When monoclinic (P21/c) HfO2 with Sr on 6.25% of the cation sites and W on 6.25% of the cation sites (stress-free, one quasi-random Hf28Sr2W2O64 cell) is calculated with DFT (LDA) (remark: not checked against measurements), the mean electronic dielectric constant is 5.13.

When Sr-doped tetragonal (P42/nmc) Hf0.25Zr0.75O2 with Sr on 6.25% of cation sites and compensating vacancies on 3.12% of O sites (stress-free, Zr23Hf7Sr2O62 SQS supercell, one configuration) is calculated with DFT-HSE06 (remark: not checked against measurements; the tetragonal cell is distorted, and is tetragonal only on average; nearer to cubic than to tetragonal), the mean electronic dielectric constant is 4.55.

When polar orthorhombic (Pca21) HfO2 with Al on 3.12% of the cation sites and P on 3.12% of the cation sites (stress-free, Hf30AlPO64 SQS supercell, one configuration) is calculated with DFT-PBEsol (remark: not checked against measurements; a more distorted form of the stress-free polar phase is lower), the mean electronic dielectric constant is 5.02.

When praseodymium-doped ZrO2, monoclinic P21/c polymorph, 18.8% cation-site substitution, 4.69% of O sites vacant as compensation (stress-free, Zr26Pr6O61 SQS supercell, one configuration) is calculated with DFT-r2SCAN (remark: not checked against measurements), the mean electronic dielectric constant is 4.67.

We ran DFT-HSE06 on tetragonal (P42/nmc) ZrO2 with Sc on 3.12% of the cation sites and H on 1.56% of the anion sites (stress-free, one quasi-random Zr31ScO63H cell) (remark: not checked against measurements) and found that its mean electronic dielectric constant is 4.74.

When monoclinic (P21/c) ZrO2 with Ca on 6.25% of the cation sites and Mo on 6.25% of the cation sites (stress-free, one quasi-random Zr28Ca2Mo2O64 cell) is calculated with DFT-r2SCAN (remark: not checked against measurements), the mean electronic dielectric constant is 5.01.

When (Mg, Ta)-codoped t-Hf0.5Zr0.5O2 (P42/nmc) with dopants on 6.25% and 12.5% of cation sites, respectively (stress-free, Hf13Zr13Ta4Mg2O64 SQS supercell, one configuration) is calculated with DFT-HSE06 (remark: not checked against measurements; the tetragonal cell is distorted, and is tetragonal only on average), the mean electronic dielectric constant is 4.57.

When baddeleyite-type HfO2 (P21/c) containing compensating V_O on 1.56% of the O sublattice and 6.25% Y (cation basis) that fills in turn neighboring cation planes whose normal is the polar phase's b axis (supercell of Hf30Y2O63, σij = 0 for all components) is calculated with DFT-r2SCAN (remark: not checked against measurements), the mean electronic dielectric constant is 4.49.

We ran DFT-PBEsol on tetragonal (P42/nmc) HfO2 with Y on 12.5% of the cation sites and compensating vacancies on 3.12% of the O sites (clamped to the polar phase's (001) plane at +2% biaxial strain, in its own lowest orientation, one quasi-random Hf28Y4O62 cell) (remark: not checked against measurements; the tetragonal cell is distorted, and is tetragonal only on average) and found that its mean electronic dielectric constant is 4.88.

We ran DFT-r2SCAN on monoclinic Hf0.5Zr0.5O2 of space group P21/c doped with La at a 6.25% cation-site fraction and H at a 3.12% anion-site fraction (stress-free, Hf15Zr15La2O62H2 SQS supercell, one configuration) (remark: not checked against measurements) and found that its mean electronic dielectric constant is 4.71.

When Al-doped tetragonal (P42/nmc) Hf0.25Zr0.75O2 with Al on 12.5% of cation sites and compensating vacancies on 3.12% of O sites (stress-free, Zr21Hf7Al4O62 SQS supercell, one configuration) is calculated with r2SCAN+rVV10 (remark: not checked against measurements; the tetragonal cell is distorted, and is tetragonal only on average), the mean electronic dielectric constant is 4.76.

We ran DFT-PBEsol on polar orthorhombic (Pca21) Hf0.5Zr0.5O2 with Sr on 3.12% of the cation sites and Ta on 6.25% of the cation sites (stress-free, Zr15Hf14Ta2SrO64 SQS supercell, one configuration) (remark: not checked against measurements) and found that its mean electronic dielectric constant is 5.36.

We ran DFT-PBEsol on (Ge, Ti)-codoped t-ZrO2 (P42/nmc) with dopants on 6.25% and 6.25% of cation sites, respectively (stress-free, Zr28Ge2Ti2O64 SQS supercell, one configuration) (remark: not checked against measurements) and found that its mean electronic dielectric constant is 5.59.

When Ga-V co-doped m-ZrO2 (P21/c), 9.38 cat% Ga and 9.38 cat% V (stress-free, Zr26Ga3V3O64 SQS supercell, one configuration) is calculated with DFT (LDA) (remark: not checked against measurements), the mean electronic dielectric constant is 5.57.

We ran r2SCAN+rVV10 on scandium-doped Hf0.75Zr0.25O2, monoclinic P21/c polymorph, 12.5% cation-site substitution, 3.12% of O sites vacant as compensation (stress-free, Hf21Zr7Sc4O62 SQS supercell, one configuration) (remark: not checked against measurements) and found that its mean electronic dielectric constant is 4.57.